HfZrMo4 (space group F-43m) (external pressure of 15 GPa) was studied in GGA-PBEsol (remark: without LO-TO splitting), where its highest-frequency Γ mode without LO–TO splitting equals 383 cm⁻¹. Within GGA-PBEsol, CrFeNi2 (space group Pmmm) is found to have a theoretical density of 8.702 g cm⁻³, an average nearest-neighbor distance of 2.427 Å, an a-axis length of 2.459 Å, a lattice constant b of 3.593 Å, a c lattice constant of 4.864 Å and an average distance from the Cr site to its 12 nearest neighbors of 2.479 Å. Within GGA-PBE, Ca2SiO4 (space group P6_3mc) (remark: doubtful: it includes the strain energy of another functional's geometry) is found to have an energy relative to the Pnma phase of 228.6 meV atom⁻¹. Within r2SCAN+rVV10, SbFeO3 (space group R3m) is found to have an effective mass of electrons of 2.71 m_0. Within EAM (force field), PdAu (space group R-3m) (+2.4% [1-100] uniaxial strain) is found to have an energy difference ΔE with respect to the unstrained lattice of 2.685 meV atom⁻¹ and a σ_uniaxial (tensile > 0) of 2.241 GPa. Within r²SCAN, In3GaAsSb3 (space group Amm2) is found to have a formation energy per atom of -0.27 eV atom⁻¹. CdAl2Te4 (space group Fd-3m) was studied in GGA-PBE, where its hole conductivity effective mass (directional harmonic mean) equals 0.421 m_0, its Hill shear modulus equals 18.45 GPa, its isotropic Young's modulus in the Voigt–Reuss–Hill (VRH) scheme equals 48.88 GPa, its C11 equals 58.27 GPa and its C12 equals 40.73 GPa. TiMo2Si2C5 (space group R3m) was studied in GGA-PBE, where its near-Fermi-level density of states (DOS, window half-width ≈ 0.2 eV) equals 0.432 states/eV per atom.